[r2SCAN] ZB Al₀.₆₇Sc₀.₃₃N containing 16.7% yttrium (cation basis), cell and ions relaxed to zero stress, single Al₂₄Sc₁₆Y₈N₄₈ SQS cell (remark: not checked against measurements): lattice constant a = 4.682 Å
[rev-vdW-DF2] dissociation of CNH₂* into NH₂* and C* on Si-terminated C49 TiSi₂(021) (lattice parameters a < c < b): transition-state C–N bond length for the bond being broken = 1.99 Å, magnitude of the imaginary frequency at the transition state in the rigid-slab approximation = 358 cm^-1, q_Bader(ads) at the TS = -2.30 e, zero-point energy contribution to the forward activation barrier = -0.07 eV
[RPBE at r2SCAN's lattice] alpha-quartz SiO2 (space group P3221), N on O's site next to P on Si's site, charge 0, C1 symmetry, local vibrational mode: the 3rd highest of 3, in a phonon gap (remark: its lab check passed, but had no case like this): ω_harm = 957 cm^-1
[HSE06 on r2SCAN geometries] amorphous InGaZnO4 (cooled at 3 K/ps), In atom (bonded to 6 O at 2.14 to 2.34 Å), defect-free, quenched sample 2 (remark: such values missed their lab check, which had only other elements; a learned potential made the glass): ¹¹⁵In NQCC (C_Q) = 207 MHz